DFT results

Formula & Symmetry & System & Method & Result \\
\hline
orthorhombic GaO9Ta3 & Amm2, No. 38 & spin-restricted & r2SCAN & atomic volume 13 Å3/atom \\
NiPd3Cu2 & P4/mmm & - & PBEsol & E_form 0.0 eV/atom \\
monoclinic AlMoO7P & P2_1/c, No. 14 & - & r2SCAN+rVV10 & D_calc 3.64 g/cc; energy relative to competing phases 26 meV atom⁻¹; cohesive energy per atom 5.87 eV/atom \\
tetragonal Mn5PdPt4 & P4/m, No. 83 & - & r2SCAN & E_form -0.7 eV/atom \\